DFT results

Crystal  Symmetry  Theory  Result
CdHg3SeS2Te  Cm  DFT-r2SCAN  ρ 7.052 g/cc; nearest-neighbor distance averaged over all atoms 2.612 Å; cell length a 8.696 Å; unit-cell edge length b 8.678 Å; c 6.146 Å; β angle of the conventional unit cell 90.29 °
AlB3N3Sb  R3m, no. 160  DFT-r2SCAN  ρ 4.600 g/cc; nearest-neighbor distance averaged over all atoms 1.691 Å; cell length a 2.824 Å; c 35.00 Å; average distance from the Sb site to its 3 nearest neighbors 2.813 Å
Ba3MgO4  Cmmm, no. 65  DFT-r2SCAN  ρ 5.536 g/cc; nearest-neighbor distance averaged over all atoms 2.396 Å; cell length a 7.474 Å; unit-cell edge length b 10.34 Å; c 3.886 Å; average distance from the Mg site to its 6 nearest neighbors 2.517 Å
Al4InP3Se3  Pmm2, no. 25  DFT-r2SCAN  ρ 3.525 g/cc; nearest-neighbor distance averaged over all atoms 2.377 Å; cell length a 3.921 Å; unit-cell edge length b 11.77 Å; c 5.641 Å; average distance from the In site to its 4 nearest neighbors 2.540 Å
BaRhSnGe2  I4mm, no. 107  DFT-r2SCAN  ρ 7.274 g/cc; nearest-neighbor distance averaged over all atoms 2.731 Å; cell length a 4.674 Å; c 10.54 Å; average distance from the Rh site to its 5 nearest neighbors 2.542 Å
NaAcPb2Se2S2  Imm2, no. 44  DFT-r2SCAN  ρ 6.483 g/cc; nearest-neighbor distance averaged over all atoms 2.965 Å; cell length a 6.048 Å; unit-cell edge length b 6.140 Å; c 12.23 Å; average distance from S to its 6 nearest neighbors 3.028 Å
ordered FeSn0.5Ge0.5  Fm-3m, no. 225  DFT-PBEsol  ρ 9.499 g/cc; nearest-neighbor distance averaged over all atoms 2.581 Å; cell length a 5.962 Å; average distance from the Sn site to its 8 nearest neighbors 2.581 Å
Au2HgCl3I  P1, no. 1  DFT-r2SCAN  ρ 6.397 g/cc; nearest-neighbor distance averaged over all atoms 2.354 Å; cell length a 5.842 Å; unit-cell edge length b 6.604 Å; c 6.924 Å; average distance from the Au site to its 4 nearest neighbors 2.682 Å
Zr2VGa3  R-3m, no. 166  DFT-r2SCAN  ρ 7.164 g/cc; nearest-neighbor distance averaged over all atoms 2.753 Å; cell length a 5.280 Å; c 12.75 Å; average distance from the Ga site to its 6 nearest neighbors 2.632 Å
ScCu3Ga2O6  P-3m1, no. 164  DFT-r2SCAN  ρ 5.669 g/cc; nearest-neighbor distance averaged over all atoms 1.887 Å; cell length a 3.049 Å; c 17.14 Å; average distance from the Ga site to its 6 nearest neighbors 2.014 Å
VPtGa2  P4/mmm, no. 123  DFT-r2SCAN  ρ 11.17 g/cc; nearest-neighbor distance averaged over all atoms 2.713 Å; cell length a 2.754 Å; c 7.555 Å; average distance from the Pt site to its 12 nearest neighbors 2.728 Å
Ag2ZnTiTe4  I-4  DFT-r2SCAN  ρ 5.655 g/cc; nearest-neighbor distance averaged over all atoms 2.673 Å; cell length a 6.344 Å; c 12.25 Å; average distance from the Ti site to its 4 nearest neighbors 2.628 Å